With PET-OMat-S (machine-learned potential), we obtain for stishovite (silica) (space group P4$_{2}$/mnm) an energy relative to the P1 structure of 152.8 meV/atom.
Calculations on BaAg2Al (space group R-3m) with PET-OMat-S (machine-learned potential) yield a volume of 27.4 Å³ per atom.
Calculations on VInC$_{2}$ (space group P3m1) (ordered, space group P3m1, 10% unlike pairs) with PBE+SOC (remark: doubtful: a label or description may not fit the structure that was computed) yield a density of states within about 0.4 eV of the Fermi level of 0.560 states/eV per atom.
With PET-OMAD-S+D3(BJ) (machine-learned potential), we obtain for In$_{2}$Cu$_{2}$S$_{3}$Se (space group C2) (uniaxial strain ∥ [010]: +1%) a volume of 20.9 Å³ per atom.